compound & space group & system & method & remark & highest-frequency Γ mode without LO–TO splitting [cm⁻¹] \\
\hline
GdMnInO$_4$ & I4mm & - & PET-OMat-S (machine-learned potential) & without LO-TO splitting & 555 \\
TiGeO$_4$ & P2$_1$/c & - & GGA-PBE & without LO-TO splitting & 768 \\
PZT 50/50 & Cm & - & GGA-PBE & without LO-TO splitting & 689 \\
TaTiN$_2$ & P$\bar{6}$m2 & - & PET-OMAD-S (machine-learned potential) & without LO-TO splitting & 613 \\
InBi & P4/nmm & +2.4% uniaxial strain along [001], other dimensions held & PET-OMat-S (machine-learned potential) & without LO-TO splitting & 126 \\
Cu$_2$InAlO$_4$ & P2/m & - & MACE-MPA-0 (machine-learned potential) & without LO-TO splitting & 655 \\
In$_4$P$_3$Sb & Amm2 & - & GFN1-xTB (tight binding) & without LO-TO splitting & 328 \\
In$_3$GaSe$_2$S$_2$ & P3m1 & at 6 GPa & PBE+D3(BJ) & without LO-TO splitting & 312 \\